Computed values

| Compound | Symmetry | Theory | Volume [Å³ per atom] |
|---|---|---|---|
| tetragonal LiVN2 | I-42d | r2SCAN | 11.2 |